Computed values

Task: estimate the DFT-LDA result for barium strontium aluminum oxide (BaSrAl₄O₈) (space group P1) (remark: doubtful: the cell and its end members may not have kept one structure).
Answer: ΔE_mix vs. C2 SrAl₂O₄ and C2 BaAl₂O₄ 7.760 meV per atom